DFT results

Calculations on the initial uptake of bis(tert-butylimido)bis(dimethylamido)molybdenum after the inhibitor trimethoxy(propyl)silane (100 Pa; a full layer wherever it stays) on bare TiN(100) versus amorphous SiO2 with 4.1 OH per nm² (precursor at 10 Pa) with transition-state theory on r²SCAN+rVV10 (no better than guessing on published processes) (remark: this method missed its lab check on sticking probabilities; first steps on ideal surfaces, not a film's selectivity; one patch of a glass that a learned potential made; the slab has a lower form; this approach missed its lab check on selectivity; uptake on SiO2 may be too high; uptake on TiN(100) may be too high) yield an orders of magnitude in uptake-rate ratio, TiN(100) over SiO2, at 250 °C of 0.0 and an orders of magnitude in uptake-rate ratio, TiN(100) over SiO2, at 350 °C of 0.0.